crystal & system & method & remark & cross section at the 1st of 3 maxima in the O K-edge NEXAFS spectrum [Mb] & σ$_{peak}$ (O K-edge, 2nd of 3 peaks) [Mb] & peak absorption cross section σ$_{peak}$ at the oxygen K edge (3rd peak out of 3) [Mb] \\
\hline
amorphous InGaZnO4 (cooled at 270 K/ps) & O atom (neighbours Ga at 1.83 Å (which has 4 O), Ga at 1.86 Å (3 O), Zn at 1.97 Å (4 O); 3.02 Å from the defect) at an O vacancy (charge 0; the missing O was bonded to 1 In, 1 Ga and 1 Zn; nearest metals Zn at 1.3 Å, Ga at 2.0 Å, In at 2.4 Å, Ga at 3.2 Å and Ga at 3.5 Å), 1 eV broadening, energy scale calibrated to ZnO's measured peak & r2SCAN with half a core hole & not checked against measurements; a learned potential made the glass & 0.46 & 1.19 & 1.25 \\